vitreous MgSiO3, one Ne atom, static geometry at the minimum-energy site of one simulation cell, centre 2.51 Å from the closest atom of the guest-free glass, closest contact Ne···Mg = 2.49 Å by r2SCAN+rVV10 (remark: a learned potential made the glass; bonds of the glass change) → highest harmonic frequency of the guest (host atoms fixed) 160 cm-1, 2nd highest guest harmonic frequency in the frozen-host approximation 140 cm-1, guest harm. vib. freq. (3rd highest, glass fixed) 80 cm-1
Si28B24N54C8H10 model of amorphous SiBCN with 8 at.% hydrogen, one Xe atom, static geometry at the minimum-energy site of one simulation cell, centre 3 Å from the closest atom of the guest-free glass, closest contact Xe···H = 3.03 Å by r2SCAN+rVV10 (remark: the glass is a bond-switching model) → highest harmonic frequency of the guest (host atoms fixed) 90 cm-1, 2nd highest guest harmonic frequency in the frozen-host approximation 60 cm-1, guest harm. vib. freq. (3rd highest, glass fixed) 40 cm-1
amorphous CaMgSi2O6, one He atom, at one cell's bottleneck, centred 1.92 Å from the nearest atom of the undisturbed glass, closest contact He to Ca 2.14 Å, at the transition state by r2SCAN+rVV10 (remark: a learned potential made the glass; bonds of the glass change; what the saddle joins is unconfirmed; the barrier is only a lower bound for its path) → highest harmonic frequency of the guest (host atoms fixed) 590 cm-1, 2nd highest guest harmonic frequency in the frozen-host approximation 420 cm-1
vitreous As2Se3, one NH3 molecule, transition-state structure in one cell's limiting constriction, whose centre lies 2.09 Å from the nearest atom of the undistorted network, shortest contact 2.48 Å from guest N to host As by r2SCAN+rVV10 (remark: a learned potential made the glass; a lower path may be missing) → highest harmonic frequency of the guest (host atoms fixed) 3550 cm-1, 2nd highest guest harmonic frequency in the frozen-host approximation 3530 cm-1, guest harm. vib. freq. (3rd highest, glass fixed) 3400 cm-1, harmonic vibrational frequency of the guest's 4th highest mode with the glass atoms frozen 1600 cm-1, harmonic vibrational frequency of the guest's 5th highest mode with the glass atoms frozen 1580 cm-1, harmonic vibrational frequency of the guest's 6th highest mode with the glass atoms frozen 1090 cm-1
vitreous GeO2, one N2 molecule, static geometry at the minimum-energy site of one simulation cell, centre 3.41 Å from the closest atom of the guest-free glass, closest contact N···O = 3.13 Å by r2SCAN+rVV10 (remark: a learned potential made the glass) → highest harmonic frequency of the guest (host atoms fixed) 2500 cm-1, 2nd highest guest harmonic frequency in the frozen-host approximation 90 cm-1, guest harm. vib. freq. (3rd highest, glass fixed) 90 cm-1, harmonic vibrational frequency of the guest's 4th highest mode with the glass atoms frozen 60 cm-1, harmonic vibrational frequency of the guest's 5th highest mode with the glass atoms frozen 40 cm-1, harmonic vibrational frequency of the guest's 6th highest mode with the glass atoms frozen 40 cm-1
amorphous hydrogenated silicon-rich nitride (SiN:H) with 13 atomic percent hydrogen (simulation cell Si52N56H16), one HF molecule, static geometry at the minimum-energy site of one simulation cell, centre 2.06 Å from the closest atom of the guest-free glass, closest contact H···N = 1.54 Å by r2SCAN+rVV10 (remark: the glass is a bond-switching model; for the intact gas, which may also react with the glass) → highest harmonic frequency of the guest (host atoms fixed) 2280 cm-1, 2nd highest guest harmonic frequency in the frozen-host approximation 1130 cm-1, guest harm. vib. freq. (3rd highest, glass fixed) 990 cm-1, harmonic vibrational frequency of the guest's 4th highest mode with the glass atoms frozen 270 cm-1, harmonic vibrational frequency of the guest's 5th highest mode with the glass atoms frozen 210 cm-1, harmonic vibrational frequency of the guest's 6th highest mode with the glass atoms frozen 170 cm-1
vitreous Y2Si2O7, one He atom, static geometry at the minimum-energy site of one simulation cell, centre 2.54 Å from the closest atom of the guest-free glass, closest contact He···Y = 2.54 Å by r2SCAN+rVV10 (remark: a learned potential made the glass) → highest harmonic frequency of the guest (host atoms fixed) 300 cm-1, 2nd highest guest harmonic frequency in the frozen-host approximation 240 cm-1, guest harm. vib. freq. (3rd highest, glass fixed) 160 cm-1